Calculated properties

We ran HSE03 on Al substituting for Si in β-Si3N4 (P63/m) (1 in 12) and found that its computed widest band gap in the vicinity of the Fermi level is 5.054 eV and its computed ε(lowest unoccupied) − ε(highest occupied) is 0.000 eV. In experiments on undoped Si3N4 (amorphous), the band gap is 5.0 eV (approximate value).

We ran HSE06 on Ca_Sr in Sr2ScSbO6 (#87) (1/8 substitution) and found that its computed widest band gap in the vicinity of the Fermi level is 5.649 eV and its computed ε(lowest unoccupied) − ε(highest occupied) is 5.649 eV.

We ran BEEF-vdW on Mg_Ca^0 (site 2 of 2) in Ca4MgSe5 (calcium magnesium selenide) (#166) (30-atom host supercell) and found that its computed widest band gap in the vicinity of the Fermi level is 2.324 eV and its computed ε(lowest unoccupied) − ε(highest occupied) is 2.324 eV.

We ran TPSS on BaSr2Ti3O9 (P4/mmm) and found that its computed widest band gap in the vicinity of the Fermi level is 1.886 eV and its computed ε(lowest unoccupied) − ε(highest occupied) is 1.886 eV.

We ran DD-RSH-CAM on Li2SrAsH (#63) and found that its computed widest band gap in the vicinity of the Fermi level is 2.094 eV and its computed ε(lowest unoccupied) − ε(highest occupied) is 2.094 eV.

When Y3Sc2In2N7 (yttrium scandium indium nitride) (#160) is calculated with r2SCAN0, the computed widest band gap in the vicinity of the Fermi level is 2.853 eV and the computed ε(lowest unoccupied) − ε(highest occupied) is 2.853 eV.

When Sn_As in In6AsSb5 (#5) (1/4 substitution) is calculated with HSE06, the computed widest band gap in the vicinity of the Fermi level is 0.234 eV and the computed ε(lowest unoccupied) − ε(highest occupied) is 0.000 eV.

When Se_W^0 (next to 2 S and 4 Se) in W2Mo3S4Se6 (#8) (30-atom host supercell) is calculated with HSE06+D3(BJ), the computed widest band gap in the vicinity of the Fermi level is 0.503 eV and the computed ε(lowest unoccupied) − ε(highest occupied) is 0.448 eV.